SevenNet-0 (machine-learned potential) gives RbLuSbI in R3m (at a pressure of 4 GPa) a volume of 34 Å³ per atom.
EAM (force field) predicts that NiCu₂Al in Cmmm (-1.5% (010) biaxial strain) (remark: doubtful: it relaxed to a cell whose proportions differ from the given one's by over 8%) has a volume of 13 Å³ per atom.